Computed values

TASK on r²SCAN+rVV10 geometries predicts that the short-circuited Mo(110)/Pca2_1-ZrO2(001)/Mo(110) heterostructure (8 cation planes thick, bcc Mo strained to fit the film, abrupt single-domain model, polarization counted from cubic fluorite, with 1 O added for each outermost cation at its top interface, polarized toward the top interface) (remark: not checked against measurements) has an out-of-plane internal field E_int in the film (positive if parallel to the polarization) of 0.2 MV/cm.
r²SCAN+rVV10 gives the short-circuited Ru(0001)/Pca2_1-ZrO2(111)/Ru(0001) heterostructure (6 cation planes thick, hcp Ru strained to fit the film, abrupt single-domain model, polarization counted from cubic fluorite, with 1/2 N added for each outermost cation at its top interface, polarized away from the top interface) (remark: not checked against measurements) an out-of-plane internal field E_int in the film (positive if parallel to the polarization) of -0.2 MV/cm.